DFT results

r2SCAN+U shifted to the HSE06 gap predicts that monoclinic Zn₂NiSeO₆ (C2/c) has a refractive index for 589 nm light polarised parallel to the a-axis of 2.03, a refractive index along the b axis at 589 nm of 2.07 and a refractive index along c* at a wavelength of 589 nm of 2.07.
r2SCAN shifted to the HSE06 gap gives monoclinic ScIn₂F₅ (C2/c) a RI at 589 nm (24° from the c axis) of 1.87, a n (λ = 589 nm, E at 58° to a) of 1.96 and a refractive index along the b axis at 589 nm of 2.27.